PBEsol predicts that orthorhombic TaSbNb2C2S2 (space group Pmm2, #25) (1/1 superlattice) has an E_form of -0.38 eV atom⁻¹.
MACE-MPA-0 (machine-learned potential) predicts that monoclinic Co2NiPdSi3Ge (space group Pm, #6) (1/1 superlattice) has an E_form of -0.45 eV atom⁻¹.
PBEsol gives monoclinic NbPbSi2C2Sn2 (space group Pm, #6) (2/2 superlattice) a D(E) averaged from about 0.4 eV below to about 0.4 eV above E_F of 0.340 states/eV per atom.
PBEsol predicts that C15 HfV2 (space group Fd-3m, #227) has a computed band gap of 0.00 eV. When HfV2 (Fd-3m) is measured, the band gap is 0 eV (C15 Laves (MgCu2 type), a metal, no gap).